hydroxylated monoclinic HfO2(001), with 7.6 bridging OH per nm², after adding 7.6 HF per nm², one impact of a neutral 25 eV Ar atom, incident along the normal, aimed at a point 0.1 Å from the highest Hf atom, on a line that passes 0.70 Å from F at the top and 1.99 Å from H at the top, slab at 0 K, at the moment of the greatest force on the projectile
functional: r2SCAN+rVV10 on r2SCAN geometries
remark: not checked against measurements; one trajectory, not a mean
potential energy (relative to the slab at rest and the projectile far away): 7.36 eV

rutile cell of 16 TiO2 formula units in which 1 B and 1 Ta occupy Ti sites, stress-free P1 structure, lowest-energy arrangement identified
functional: r2SCAN+rVV10
remark: not checked against measurements; the rutile cell can't hold a distortion that may lower it
mean bond length of Ti: 1.947 Å
shortest bond of Ti: 1.768 Å
effective coordination number of Ti: 5.8
largest displacement of Ti from its ideal site: 0.18 Å
mean bond length of Ta: 1.973 Å
shortest bond of Ta: 1.848 Å